Calculated properties

compound & symmetry & case & functional & remark & result \\
\hline
Cu2Ga2TeS3 & C2 & holes & r2SCAN+SOC & The undoped crystal's own electrons and holes change the coefficient by 10 μV/K or more up to 10¹⁸ per cm³ at 900 K, and the second set's often at heavier doping and lower temperature too. Those values hang on the gap, and on giving electrons and holes the same relaxation time. r2SCAN usually makes a gap too narrow. HSE06 gives these bands a gap of 1.74 eV & maximum S²σ/τ at 300 K for abs(S) ≥ 100 μV/K 9.9 ×10¹⁰ W/(m K² s) \\
tetragonal DyBi2O4Cl & P4/mmm, no. 123 & holes & hybrid DFT (HSE06) & - & maximum S²σ/τ at 300 K for abs(S) ≥ 100 μV/K 10 ×10¹⁰ W/(m K² s) \\
AgAuF6 & R-3 & holes & r2SCAN+SOC & The undoped crystal's own electrons and holes change the coefficient by 10 μV/K or more up to 10¹⁸ per cm³ at 600 K and up to 10¹⁹ at 900 K, and the second set's often at heavier doping and lower temperature too. Those values hang on the gap, and on giving electrons and holes the same relaxation time. r2SCAN usually makes a gap too narrow. HSE06 gives these bands a gap of 1.39 eV & maximum PF/τ at 300 K 68 ×10¹⁰ W/(m K² s); maximum PF/τ at 600 K 110 ×10¹⁰ W/(m K² s); maximum PF/τ at 900 K 120 ×10¹⁰ W/(m K² s) \\
Ba5Bi2O2 & P4/mmm & holes & r2SCAN+SOC & The undoped crystal's own electrons and holes change the coefficient by 10 μV/K or more up to 10¹⁸ per cm³ at 300 K, up to 10¹⁹ at 600 K and up to 10¹⁹ at 900 K, and the second set's often at heavier doping and lower temperature too. Those values hang on the gap, and on giving electrons and holes the same relaxation time. r2SCAN usually makes a gap too narrow. HSE06 gives these bands a gap of 0.16 eV & maximum PF/τ at 300 K 2.3 ×10¹⁰ W/(m K² s); maximum PF/τ at 600 K 7.8 ×10¹⁰ W/(m K² s); maximum PF/τ at 900 K 14 ×10¹⁰ W/(m K² s) \\
monoclinic Cu2ZnSiTe2S2 & C2, no. 5 & holes & HSE06+SOC & - & maximum PF/τ at 300 K 19 ×10¹⁰ W/(m K² s); maximum PF/τ at 600 K 45 ×10¹⁰ W/(m K² s); maximum PF/τ at 900 K 66 ×10¹⁰ W/(m K² s) \\
cubic Sr2ZrGeO6 & Fm-3m, no. 225 & n-type conduction & HSE06+SOC & - & maximum PF/τ at 300 K 12 ×10¹⁰ W/(m K² s); maximum PF/τ at 600 K 35 ×10¹⁰ W/(m K² s); maximum PF/τ at 900 K 61 ×10¹⁰ W/(m K² s) \\
orthorhombic Ca5As4 & Cmce, no. 64 & holes & HSE06+SOC & - & maximum PF/τ at 300 K 4.2 ×10¹⁰ W/(m K² s); maximum PF/τ at 600 K 9.9 ×10¹⁰ W/(m K² s); maximum PF/τ at 900 K 16 ×10¹⁰ W/(m K² s) \\
rhombohedral RbTlO2 & R-3m, no. 166 & n-type conduction & r2SCAN+SOC & - & maximum PF/τ at 300 K 2.3 ×10¹⁰ W/(m K² s); maximum PF/τ at 600 K 6.2 ×10¹⁰ W/(m K² s); maximum PF/τ at 900 K 11 ×10¹⁰ W/(m K² s) \\
trigonal Ag2InAlO4 & P-3m1, no. 164 & holes & HSE06+SOC & - & maximum PF/τ at 300 K 50 ×10¹⁰ W/(m K² s); maximum PF/τ at 600 K 79 ×10¹⁰ W/(m K² s); maximum PF/τ at 900 K 99 ×10¹⁰ W/(m K² s) \\
Ca3Al2As4 & C2/c & electrons & r2SCAN+SOC & - & maximum PF/τ at 300 K 15 ×10¹⁰ W/(m K² s); maximum PF/τ at 600 K 33 ×10¹⁰ W/(m K² s); maximum PF/τ at 900 K 45 ×10¹⁰ W/(m K² s) \\
In3AlF6 & Fmmm & electrons & HSE06+SOC & - & maximum PF/τ at 300 K 21 ×10¹⁰ W/(m K² s); maximum PF/τ at 600 K 48 ×10¹⁰ W/(m K² s); maximum PF/τ at 900 K 74 ×10¹⁰ W/(m K² s) \\
ZnGa2O4 spinel & - & holes & r2SCAN+SOC & - & maximum PF/τ at 300 K 54 ×10¹⁰ W/(m K² s); maximum PF/τ at 600 K 67 ×10¹⁰ W/(m K² s); maximum PF/τ at 900 K 74 ×10¹⁰ W/(m K² s) \\
Al2GeS & I-42d & holes & HSE06+SOC & - & maximum PF/τ at 300 K 33 ×10¹⁰ W/(m K² s); maximum PF/τ at 600 K 71 ×10¹⁰ W/(m K² s); maximum PF/τ at 900 K 92 ×10¹⁰ W/(m K² s) \\
rhombohedral MgCdSeS & R3m, no. 160 & n-type conduction & r2SCAN+SOC & - & maximum PF/τ at 300 K 1.7 ×10¹⁰ W/(m K² s); maximum PF/τ at 600 K 4.7 ×10¹⁰ W/(m K² s); maximum PF/τ at 900 K 8.5 ×10¹⁰ W/(m K² s) \\
orthorhombic ZrTi2N4 & Cmcm, no. 63 & n-type conduction & HSE06+SOC & - & maximum PF/τ at 300 K 1.9 ×10¹⁰ W/(m K² s); maximum PF/τ at 600 K 6.2 ×10¹⁰ W/(m K² s); maximum PF/τ at 900 K 12 ×10¹⁰ W/(m K² s) \\
BaCa4Te5 & C2/m & electrons & r2SCAN+SOC & - & maximum PF/τ at 300 K 10 ×10¹⁰ W/(m K² s); maximum PF/τ at 600 K 28 ×10¹⁰ W/(m K² s); maximum PF/τ at 900 K 47 ×10¹⁰ W/(m K² s) \\